DFT results

Y2IrRh (Fm-3m, #225), Pt substituting for Ir, substituted fraction x = 1/8
functional: optB88-vdW
electronic DOS in a window of about ±0.4 eV centered on the Fermi energy: 0.420 states/eV per atom

Pd2AgSn4 (R-3m), As substituting for Sn (10-fold site), 1 in 16
functional: PBEsol
electronic DOS in a window of about ±0.4 eV centered on the Fermi energy: 0.383 states/eV per atom

BaZn2Ga5 (Immm, #71)
functional: PBEsol
electronic DOS in a window of about ±0.4 eV centered on the Fermi energy: 0.275 states/eV per atom

Sc2CrMnCSi2 (Cm, #8)
functional: r2SCAN
remark: doubtful
electronic DOS in a window of about ±0.4 eV centered on the Fermi energy: 0.408 states/eV per atom
spin polarisation in the vicinity of the Fermi level: -6.66 %
maximum local spin moment: 2.193 Bohr magnetons

rock-salt GaTe (Fm-3m), Sn substituting for Ga, 1 in 27
functional: PBEsol
remark: doubtful
electronic DOS in a window of about ±0.4 eV centered on the Fermi energy: 0.470 states/eV per atom

CoNiB2 (C2/m)
functional: HSE06
electronic DOS in a window of about ±0.4 eV centered on the Fermi energy: 0.256 states/eV per atom

La2ZrTiSi2 (P-4m2, #115)
functional: WC
electronic DOS in a window of about ±0.4 eV centered on the Fermi energy: 1.239 states/eV per atom

Sc6Al2O (Fm-3m, #225)
functional: HSE12
electronic DOS in a window of about ±0.4 eV centered on the Fermi energy: 0.739 states/eV per atom